Calculated properties

Within RPBE on rescaled r2SCAN geometries, an excess argon atom in a-WSi2 (in one cell, at the highest saddle of the easiest endless path, with nearby atoms W 2.53, Si 2.72, Si 2.76, W 2.78 Å away, without zero-point energy) (remark: not checked against measurements; a site's energy may be too low, if the glass itself settled; a most stable site has a host atom moved to another place, and a lower one may have been missed; for H in metallic glasses such barriers are mostly above the measured ones; a learned potential made the glass) is found to have an Ea,diff of 4.00 eV. Within RPBE on rescaled r2SCAN geometries, an excess fluorine atom in a-Ta50C25N25 (in one cell, at the highest saddle of the easiest endless path, with nearby atoms Ta 2.10, Ta 2.19, Ta 2.24, C 2.36, Ta 2.40, Ta 2.57 Å away, without zero-point energy) (remark: not checked against measurements; the glass itself settled at a site, which makes this unsure; a most stable site has a host atom moved to another place, and a lower one may have been missed; for H in metallic glasses such barriers are mostly above the measured ones; a learned potential made the glass) is found to have an Ea,diff of 2.46 eV. an excess oxygen atom in a-Ni50Zr50 (in one cell, at the highest saddle of the easiest endless path, with nearby atoms Ni 1.99, Zr 2.08, Zr 2.21, Zr 2.46, Zr 2.50 Å away, without zero-point energy) was studied in r2SCAN meta-GGA (remark: not checked against measurements; a site's energy may be too low, if the glass itself settled; a most stable site has a host atom moved to another place, and a lower one may have been missed; for H in metallic glasses such barriers are mostly above the measured ones; a learned potential made the glass), where its Ea,diff equals 1.72 eV. an excess oxygen atom in a-Cu50Ta50 (averaged over cells, excluding ZPE) was studied in RPBE on rescaled r2SCAN geometries (remark: not checked against measurements; the glass itself settled at a site, which makes this unsure; a most stable site has a host atom moved to another place, and a lower one may have been missed; for H in metallic glasses such barriers are mostly above the measured ones; a learned potential made the glass), where its Ea,diff equals 1.73 eV.